{"compound": "Pb3HgS4", "space_group": "R-3m", "method": "GGA-PBE", "E_f [eV/atom]": -0.4}
{"compound": "ZnPbO3", "space_group": "C2/m", "method": "GGA-PBE", "remark": "doubtful: it includes the strain energy of another functional's geometry", "E_f [eV/atom]": -1.0}
{"compound": "In2Te2S", "system": "sheet", "method": "PET-MAD-S 1.6 (machine-learned potential)", "E_f [eV/atom]": -0.4}
{"compound": "ZrTi4N5", "space_group": "I4/m", "method": "GGA-PBEsol", "E_f [eV/atom]": -1.9}
{"compound": "Sn2Re2S7Se", "space_group": "P3m1", "method": "PBE+rVV10L", "remark": "doubtful: it includes the strain energy of another functional's geometry", "E_f [eV/atom]": -0.2}
{"compound": "H4GaNF4", "space_group": "I4/mcm", "method": "r2SCAN+rVV10", "remark": "doubtful: it includes the strain energy of another functional's geometry", "E_f [eV/atom]": -1.8}
{"compound": "Ca4BiNbS8", "space_group": "C2/m", "method": "PET-MAD-S 1.6 (machine-learned potential)", "E_f [eV/atom]": -1.5}
{"compound": "Al2SbBi", "space_group": "P4mm", "method": "r2SCAN+D3(BJ)", "remark": "doubtful: it includes the strain energy of another functional's geometry", "E_f [eV/atom]": 0.0}